Simulation summary

CsCl-type ZrZn by PBEsol => logarithmic average phonon frequency ω_log 11.9 meV, λep⟨(ħω)²⟩ 24 meV²
Na2Sr2PbO5 (C2) by a learned potential, quasi-harmonic to first order, on a structure that the potential relaxed and DFT didn't => average linear thermal expansion coefficient at 300 K (machine-learning potential) 12.1 ×10⁻⁶ K⁻¹, average linear CTE (300–1000 K, MLIP) 13.2 ×10⁻⁶ K⁻¹, MLIP-predicted mode-averaged Gruneisen parameter at T = 300 K 1.09, constant-volume temperature derivative of pressure at 300 K from a machine-learned force field 2.61 MPa/K
Li-La-Bi compound Li3LaBi2 (P-3m1, No. 164), share: 50 by HSE06 with 50% exact exchange => HSE06 gap at a Fock exchange fraction of 50% 0.71 eV
RbPt2Se3 (rubidium platinum selenide) (R-3m, No. 166) by r2SCAN+rVV10 => theoretical Kane energy EP of the lowest direct interband transition 0.32 eV, theoretical blueshift of the optical absorption onset from the electronic band gap 0.13 eV
CsSrAs (cesium strontium arsenide) (P-62m, No. 189), element: Sr by PET-OMAD, harmonic (on a structure that the potential relaxed and DFT didn't) => wavenumber of the lowest-lying q = 0 optical phonon computed with an ML potential (negative for an unstable mode) 40 cm-1, highest zone-centre mode wavenumber from an ML force field neglecting LO/TO splitting 148 cm-1, lowest cell-doubling zone-boundary phonon frequency (MLIP, imaginary modes shown as negative) 8 cm-1, wavenumber of the largest imaginary mode from a machine-learned force field (written as negative, 0 if absent) 0 cm-1, phonon ω_max (MLIP) 174 cm-1, average phonon frequency from a machine-learning interatomic potential 82 cm-1
BN (P-6m2, No. 187) by r2SCAN => density ρ 2.03 g/cc, energy above the lowest-energy combination of other phases 8 meV per atom, cohesive energy 6.86 eV atom⁻¹; vs lab value: BN (cubic (zincblende), F-43m): density 3.5 g/cm³ (X-ray lattice constant); BN (phase not stated): cohesive energy 1299 kJ/mol (heats of formation)
SrPd2Cu3 (P6/mmm) by phonons alone in PBEsol, at 300 K => electron MFP at 300 K 20.8 nm
wurtzite-derived orthorhombic ZnSnN2 (Pna21, No. 33) by r2SCAN => density ρ 6.54 g/cc, energy above the lowest-energy combination of other phases -71 meV per atom, cohesive energy 3.67 eV atom⁻¹